Task: estimate the DFT (r2SCAN) result for Fe₂Mn₂AsSe₂ (P4/nmm, no. 129) (remark: the magnetic order is undecided).
Answer: net magnetic moment μ 0.00 μB per atom

Task: estimate the DFT (r2SCAN) result for HgCs₂Ge (Cmcm, no. 63).
Answer: bulk modulus K 14 GPa

Q: What does DFT (r2SCAN) give for PbCs₂Ge (I4̄c2, no. 120)?
A: The E_form is -0.34 eV atom⁻¹.

Q: What does PBEsol with the coupling to phonons give for Ti2MoC2N (P63/mmc)?
A: The Sommerfeld constant γ is 12.78 mJ/(mol K²).

Q: What does r2SCAN+rVV10 give for nitrosonium tetrafluoroborate ((NO)(BF₄)) (Pnma, no. 62)?
A: The modulus of rigidity is 8 GPa and the Young's modulus (Y) is 22 GPa.

Q: What does DFT (r2SCAN) give for HfBeN₂ (P3m1, no. 156)?
A: The E_form is -1.45 eV atom⁻¹.

Q: What does r2SCAN+rVV10 give for OsV2S6 (P63/mcm)?
A: The E_form is -0.91 eV atom⁻¹.

Q: What does r2SCAN+rVV10 give for BaLiP (P6₃/mmc, no. 194)?
A: The E_form is -1.12 eV atom⁻¹.

Q: What does DFT (r2SCAN) give for ReTaSi₄ (P4/mmm, no. 123)?
A: The modulus of rigidity is 171 GPa and the Young's modulus (Y) is 407 GPa.

Task: estimate the optB86b-vdW result for palladium ditelluride (PdTe₂) (R3̄m, no. 166).
Answer: E_form -0.26 eV atom⁻¹
In the lab, PdTe2 (P-3m1) shows a formation enthalpy of -75.75 kJ/mol (298.15 K, solution calorimetry).

Q: What does DFT (r2SCAN) give for La₂CaSi₂S₂ (R3̄m, no. 166)?
A: The modulus of rigidity is 40 GPa and the Young's modulus (Y) is 101 GPa.

Q: What does hybrid DFT (HSE06) give for ordered Cd₀.₅Zn₀.₅Br₂ (I4₁cd, no. 110)?
A: The calculated direct band gap is 4.00 eV.

Task: estimate the Boltzmann equation in PET-MAD, on a structure that the potential relaxed and DFT didn't result for Rb2WMoSb2O12 (P41) (temperature: 300).
Answer: wave-like tunneling fraction of κL at room temperature from the Boltzmann transport equation with a machine learning potential 55.00 %, 4-phonon scattering normalised by total scattering for heat-transporting modes at room temperature (phonon Boltzmann equation, MLFF) 6.0 %, phonon mean free path at 50% cumulative lattice thermal conductivity at room temperature (BTE, machine-learning potential) 2.3 nm, κL along a at room temperature (MLIP, BTE) 1.20 W m⁻¹ K⁻¹, MLIP-BTE κl ∥ b at room temperature 1.20 W m⁻¹ K⁻¹ and lattice thermal conductivity κL in the c direction at room temperature from the phonon BTE with a machine learning interatomic potential 1.38 W m⁻¹ K⁻¹

Q: What does anisotropic Eliashberg theory in r2SCAN give for CuLi₂Si (F4̄3m, no. 216) (spin-orbit: if heavy)?
A: The r2SCAN superconducting critical temperature from the anisotropic Eliashberg equations with any spin–orbit coupling (SOC) correction applied is 0.0 K.

Task: estimate the DFT (r2SCAN) result for ZnBaGe₃ (I4mm, no. 107).
Answer: atomic volume 22.6 Å3/atom

Task: estimate the hybrid DFT (HSE06) result for aluminum thiophosphate (AlPS₄) (P4̄2c, no. 112).
Answer: calculated direct band gap 4.12 eV

Task: estimate the DFT (r2SCAN) result for osmium disulfide (OsS₂) (Pnnm, no. 58).
Answer: net magnetic moment μ 0.00 μB per atom

Q: What does r2SCAN+U give for NdCr19O48 (P1) (remark: 4f levels left out)?
A: The calculated direct band gap is 1.86 eV.

Task: estimate the DFT (r2SCAN) result for AlZn₂Ag (P6̄m2, no. 187).
Answer: crystal density 7.08 g/cm³, cohesive energy (E_coh) 2.34 eV atom⁻¹ and D(EF) 0.232 per eV per atom

Task: estimate the DFT (r2SCAN) result for KNaTaWO6 (P4/mmm).
Answer: net magnetic moment μ 0.00 μB per atom

Q: What does DFT (r2SCAN) give for gadolinium tungstate (Gd₂W₃O₁₂) (P2₁3, no. 198) (window: 770 1250)?
A: The frequency of the strongest IR mode between 770 and 1250 cm⁻¹ is 823 cm^-1, the IR intensity of the strongest mode between 770 and 1250 cm⁻¹ is 8281 km/mol per formula unit, the volume-normalised total infrared band strength in the range 770–1250 cm⁻¹ is 32.58 km/mol per Å³, the intensity of the strongest IR band in the 770–1250 cm⁻¹ region relative to the total IR intensity at all frequencies is 57 % and the maximum phonon frequency ω_max at the Gamma point (no NAC) is 1010 cm^-1.

Q: What does DFT (r2SCAN) give for CrRu (Pmma)?
A: The net magnetic moment μ is 0.00 μB per atom.

Q: What does DFT (r2SCAN) give for Pb2SnO6 (Pnnm) (carriers: electrons, per-atom: 0.1)?
A: The r2SCAN-calculated critical temperature for superconductivity at an electron doping level of 0.1 per atom is 6.7 K, the r2SCAN-based critical temperature for superconductivity in anisotropic theory under n-type doping of 0.1 electrons per atom is 6.9 K, the electron-phonon coupling strength calculated with r2SCAN for 0.1 added electrons per atom is 0.60 and the Allen-Dynes logarithmic average frequency ωln for n-type doping of 0.1 carriers per atom, calculated with r2SCAN is 28.4 meV.

Task: estimate the hybrid DFT (HSE06) result for WBe₄O₇ (F4̄3m, no. 216) (temperature: 300).
Answer: lattice contribution to the thermal conductivity at room temperature, maximum over all directions (Boltzmann transport, HSE06) 40.30 W m⁻¹ K⁻¹, directionally averaged lattice thermal conductivity κL of the isotopically pure crystal at room temperature from the HSE06 phonon BTE 41.28 W m⁻¹ K⁻¹, four-phonon scattering rate normalized to the total rate for heat-carrying phonons at room temperature (BTE at the HSE06 level) 3.0 %, phonon mean free path at 50% cumulative lattice thermal conductivity at room temperature (BTE, HSE06) 146.9 nm, lattice thermal conductivity along the a axis at room temperature from the Boltzmann transport equation with HSE06 40.30 W m⁻¹ K⁻¹ and BTE-calculated LTC along the b axis at room temperature using HSE06 40.30 W m⁻¹ K⁻¹